crystal  symmetry  system  method  surface energy σ [J m⁻²]
ordered Cd₀.₅Zn₀.₅Se  Cm  (010) facet, outermost layer CdZnSe₂, subsurface CdZnSe₂  r2SCAN+rVV10  0.49
In₂CdSiAs₄  I4̄2m  (001) facet, outermost layer half a layer of In, subsurface 2 As  r2SCAN+rVV10  0.89
Pd₃Sr₂Ge  R3̄m  (101̄1) facet, outermost layer half a layer of Pd, subsurface Sr  r²SCAN  0.75
CrTe₃  P2₁/c  (100) facet, outermost layer Te, subsurface 2 Te  r2SCAN+rVV10  0.17
Ba2MgB2S6  C2/m  (20-1) surface, ending in S over B  r²SCAN  0.59
ScNiSr₃O₆  C2/c  (010) facet, outermost layer 2 Sr, subsurface 2 O  r2SCAN+U  1.02
wurtzite BeO  -  (112̄0) facet, outermost layer BeO, subsurface BeO  r²SCAN  1.62
Zr₄C₃O  Cmmm  (201) facet, outermost layer Zr₄C₃O, subsurface Zr₄C₃O  r²SCAN  1.62
LaBa₄O₅  I4  (110) facet, outermost layer Ba, subsurface O  r²SCAN  0.53
brannerite-type V₂ZnO₆  -  (201) facet, outermost layer O, subsurface O  r²SCAN  0.51
lithium niobate-type TiMgO₃  -  (112̄0) facet, outermost layer O, subsurface O and O  r²SCAN  1.55
ordered In₀.₅Al₀.₅N  Pmc2₁  (110) facet, outermost layer InAlN₂, subsurface InAlN₂  r²SCAN  1.73
full-Heusler BiPd₂Y  -  (111) facet, outermost layer half a layer of Bi, subsurface Pd  r²SCAN  0.97
Cd₂HgO₃  Imm2  (110) facet, outermost layer half a layer of Hg, subsurface O  r²SCAN  0.94
Er2Ru3Ge5  Ibam  (101) surface, ending in Ru over Ge  r²SCAN  1.32
pyroxmangite (MnSiO₃)  -  (011̄) facet, outermost layer O (out of MnSiO₄), subsurface Mn, O, MnSiO₃ (out of MnSiO₄), O, MnSi, MnO₂, 2 O, MnSi₂O₂, O, MnO₃ and MnSi₂  r2SCAN+U  0.74